Computed values

1. amorphous In-Ga-O with In:Ga = 1:5, H atom (neighbours Ga at 1.58 Å (which has 2 O); nearest O at 2.60 and 2.69 Å) at an O vacancy holding one H (charge 0; as H on metal; the missing O was bonded to 3 Ga; nearest metals Ga at 1.8 Å, Ga at 2.1 Å, Ga at 2.3 Å, Ga at 3.2 Å and Ga at 3.3 Å): HSE06 on r²SCAN geometries (remark: a learned potential made the glass; it may ionize in a larger cell; this form is never the stable one in HSE06) integrated s spin density within the atom's PAW sphere 0.019 electrons
2. InGaZnO4 (amorphous, low density, 5.53 g/cm³), In atom (neighbours O at 2.07, 2.08, 2.09, 2.23, 2.27 and 2.49 Å; nearest metal Zn at 3.05 Å; 4.7 Å from the defect) at an O vacancy (charge +1; the missing O was bonded to 1 In, 1 Ga and 2 Zn; nearest metals Ga at 1.8 Å, Zn at 2.0 Å, In at 2.3 Å, Zn at 2.6 Å and Ga at 3.5 Å): LAK on r²SCAN geometries (remark: a learned potential made the glass; this form is never the stable one in HSE06) integrated s spin density within the atom's PAW sphere 0.003 electrons, atomic p spin population (PAW sphere) 0.002 electrons, local d spin magnetization in the PAW sphere 0.001 electrons